DFT results

When an oxygen divacancy (VO–VO) in θ-Al2O3 (charge -1, spin 1/2, on the O site with 3 Al at a mean 1.83 Å and the O site with 3 Al at a mean 1.79 Å, about C1 symmetry, nucleus: Al with 3 O at 1.81 to 1.91 Å, 2.93 Å from the atom with the most spin) is calculated with DD-PBE0 on HSE06 geometries, the e²qQ/h of ²⁷Al is -11.8 MHz and the Voronoi atomic spin population ρ is 0.164 electrons.
We ran r2SCAN on HSE06 geometries on the H–B complex (H(i)–B(Al)) in AlN (charge 0, spin 1/2, about Cs symmetry, nucleus: Al with 4 N at 1.88 to 1.92 Å and 1 B at 2.46 Å, 2.46 Å from the atom with the most spin, mean of 2 alike) (remark: this charge is never the stable one) and found that its e²qQ/h of ²⁷Al is -2.15 MHz and its Voronoi atomic spin population ρ is 0.055 electrons.